Formula; Symmetry; System; Theory; Remark; Energy of formation [eV]
Pd9VTi2; P4/mmm, No. 123; neutral vanadium on the Ti site, 48-atom cell, chemical potentials of the pure elements; r²SCAN; -; 1.5
CoIr2Ru; I-4m2, No. 119; neutral Ir monovacancy (V_Ir) (site 1 of 2), 32-atom cell, chemical potentials of the pure elements; r²SCAN; doubtful: the cells may be in different spin or electronic states, so their differences needn't come from the stated change; 0.9
AuLa2Ge; P21/m, No. 11; neutral Au on the Ge site (Au_Ge), 32-atom cell, chemical potentials of the pure elements; BEEF-vdW; doubtful: it includes the strain energy of another functional's geometry; 0.1
Pt3RhSr2Si4; P-4m2, No. 115; neutral Pt interstitial (Pt_i), 30-atom cell, chemical potentials of the pure elements; r²SCAN; -; 1.6
MnCl2Br2; P-1, No. 2; neutral Mn monovacancy (V_Mn), 30-atom cell, chemical potentials of the pure elements; GAM; doubtful: it includes the strain energy of another functional's geometry; 3.0
Ga5InP6; P-4m2, No. 115; neutral In on the Ga site (In_Ga) (site 3 of 3), 24-atom cell, chemical potentials of the pure elements; PET-OMat-S+D3(BJ) (machine-learned potential); -; 0.6
Fe9Ti2Y; R-3m, No. 166; neutral Fe monovacancy (V_Fe) (12-fold site), 36-atom cell, chemical potentials of the pure elements; PET-OMat-S (machine-learned potential); doubtful: a label or description may not fit the structure that was computed; 1.3
Sn2Ru3S2; R-3m, No. 166; neutral interstitial H atom (H_i), 28-atom cell, chemical potentials of the pure elements; rMS-RPBEl; doubtful: it includes the strain energy of another functional's geometry; 0.3